α-cristobalite SiO2(101) with a single-silanol density of 4.9 nm⁻², band of the O-H stretch of weakly hydrogen-bonded OH bonded to Si (the lower in wavenumber of 2 such; one mode per cell) at the reacting site before the step O-H* + HfCp(NMe2)3 → O-Hf(NMe2)3* + CpH, 1.6 nm² supercell
functional: PBEsol
remark: such values missed their lab check in r2SCAN+rVV10
band position (harmonic approximation): 3493 cm^-1